Computed values

Compound & Symmetry & System & Theory & Remark & Result \\
\hline
gallium monoarsenide (GaAs) & - & complex formed by an As vacancy and a substitutional Si impurity at the As site (V$_\text{As}$–Si$_\text{As}$), charge +1, spin 1/2, about Cs symmetry, nucleus: As with 4 Ga at 2.45 to 2.48 Å, 2.45 Å from the atom with the most spin & r2SCAN on HSE06 geometries & this charge is never the stable one; the isotropic part lacks core polarization; in a test radical the isotropic part was over 25% off the all-electron value & Fermi contact hyperfine constant of ⁷⁵As 39.3 MHz; axial component T of the As-75 hyperfine tensor (A∥ = a$_{iso}$ + 2T) 13.1 MHz \\
a-In-Ga-O (cation ratio In:Ga = 2:1) & - & In atom (bonded to 6 O; 3.92 Å from the defect) at interstitial H (charge -1; as H on metal; nearest metals In at 1.8 Å, Ga at 2.5 Å, Ga at 2.8 Å, Ga at 2.9 Å and Ga at 3.0 Å) & r²SCAN & such values missed their lab check, which had only other elements; a learned potential made the glass; usually not the lowest form at this charge; includes a lasting rearrangement of the glass & ¹¹⁵In nuclear quadrupole coupling constant (C_Q) -185 MHz; EFG tensor asymmetry 0.76 \\
beta-Si3N4 & P63/m & C on Si's site next to a vacancy of N, on the N site with 3 Si neighbours at a mean 1.74 Å, net spin 1 μB at charge -2 and 0 μB at charge -3, in a metastable form at charge -2 & r²SCAN & it has rearranged away from the named sites; the same atoms are lower as another defect; such energies were too low in their lab check & vertical transition energy for radiative electron capture, initial charge state -2 0.83 eV; optical ionization energy (vertical) for electron detrapping from charge -3 3.02 eV; vertical transition energy for radiative hole capture, initial charge state -3 1.96 eV; E$_{opt}$ (vertical), hole photoionization to the valence band from charge -2 4.16 eV \\
antiferrodistortive strontium titanium trioxide & - & substitutional Cd impurity at the Ti site (Cd$_\text{Ti}$), overall spin moment 0 μB when the defect charge is 0, 1 μB when it is -1 & HISS & one charge is never the lowest (negative U); depends on the cell's size; may include a distortion of the host itself; from an extrapolated curve; such values missed their lab check & energy released on relaxing charge state 0 from the equilibrium geometry of charge state -1 to its own 3.47 eV; energy released on relaxing charge state -1 from the equilibrium geometry of charge state 0 to its own 4.22 eV \\
Sr and Ge co-doped wurtzite GaN (4.17% and 4.17% of cation sites, respectively) & - & fully relaxed, one Ga$_{44}$Sr$_{2}$Ge$_{2}$N$_{48}$ SQS, uniform switching through the layered hexagonal (P6_3/mmc) structure & GGA-PBEsol & not checked against measurements & switching barrier E$_{b}$ 451.8 meV per formula unit; reaction energy of polarization switching, E$_{final}$ − E$_{initial}$, without dopant rearrangement 2.4 meV per formula unit; spontaneous polarisation along c, taken as half the switched charge 131.2 μC/cm2 \\
hydroxylated m-HfO$_{2}$(-111) slab with 2.3 singly coordinated and 2.3 bridge-bonded OH groups per nm² of surface & - & surface Hf atom (bonded to 7 O; 1.8 Å below the adsorbate-free surface's top heavy atom) beside intact adsorbed TaF5, 0.76 nm⁻² coverage & r2SCAN ΔSCF on r2SCAN+rVV10 geometries & its lab check passed, but had no case like this; partly dissociated, with a bond stretched by over 18%; its calibration, in a metal, may not carry over; a bond of the surface opens; less sure for a transition metal in a compound & E$_{B}$(Hf 4f7/2) (adsorbate-free surface E$_{vac}$ = 0, calibrated to one experimental line) 21.32 eV \\
hexafluorobutadiene adsorbed on α-cristobalite SiO2(101) with 4.9 F per nm² & - & coverage 0.61 per nm², intact & r2SCAN+rVV10 & - & E$_{def}$,surf 0.01 eV; distortion energy of the adsorbate, E$_{dist}$,ads 0.01 eV; E$_{int}$ between the deformed adsorbate and surface -0.50 eV; non-local van der Waals contribution to the adsorption energy -0.30 eV \\
one added water molecule (whole or as two hydroxyls) in amorphous In-Zn oxide (In:Zn = 1:3) & - & at a site beside a void where it rests at charge 0 as two hydroxyls, with O bonded to Zn at 2.00 Å, In at 2.14 Å, Zn at 2.15 Å, and O bonded to Zn at 1.94 Å, Zn at 2.02 Å, Zn at 2.10 Å, Fermi level at the conduction band minimum, against water vapour & HSE06 (relaxed in HSE06) & a learned potential made the glass; not checked against measurements, and a related check on crystals missed; without dispersion; one site in one model & energy of formation for charge state 0 -1.20 eV \\
TaN(100) (cubic, clean, distorted) & - & surface Ta atom (bonded to 5 N, and to O of the adsorbate; 0.4 Å below the adsorbate-free surface's top heavy atom) beside intact adsorbed OH, 0.65 nm⁻² coverage & RPBE ΔSCF on r2SCAN+rVV10 geometries & its lab check passed, but had no case like this; the thin slab distorts; the surface is metastable, as it has a lower form; the slab is probably too thin, so it may be 0.4 eV off; its calibration, in a metal, may not carry over & Ta 4f7/2 core-level binding energy (CLBE, Fermi-level reference, aligned to one measured peak) 24.10 eV \\
cubic aluminium antimonide (AlSb) & F-43m, no. 216 & substitutional S on the Sb site at the Al-core 30° Shockley partial, Burgers vector 1/6⟨112⟩, line along ⟨110⟩, glide plane (111), core structure: glide set, with its core atoms paired along the line, one defect per 17.5 Å of line & HSE06 on r2SCAN geometries & the same calculation in r2SCAN missed its lab check in Si; includes the potential of a charged line, which depends on the cell & defect–dislocation interaction energy, attraction counted as positive, Fermi energy 0.28 eV above the valence band edge 0.61 eV; defect–dislocation interaction energy, attraction counted as positive, Fermi energy 1.35 eV above the valence band edge 0.61 eV \\
non-crystalline In–Ga–Zn oxide with [In]:[Ga]:[Zn] = 2:1:1 & - & O atom (bonded to 3 In; to 4 In without the defect; 2.80 Å from the defect) at an O vacancy (charge +2; the missing O was bonded to 2 In and 1 Ga; nearest metals In at 2.0 Å, In at 2.3 Å, Ga at 2.5 Å, In at 3.1 Å and In at 3.4 Å) & r²SCAN & such values missed their lab check; a learned potential made the glass; includes a lasting rearrangement of the glass & nuclear quadrupole coupling constant C_Q of ¹⁷O 3.94 MHz; EFG tensor asymmetry 0.58 \\
clean Rh(111) single-crystal surface & - & ordered monolayer of the carboxylic acid C13H23F3O2 (R-COOH → RCOO* + ½ H2, R = 12,12,12-trifluorododecyl), 4.02 molecules/nm², 1 per cell & rev-vdW-DF2 & this kind of calculation missed its lab check; such tilts were far too large & inclination of the molecular tails to the surface normal 44 ° \\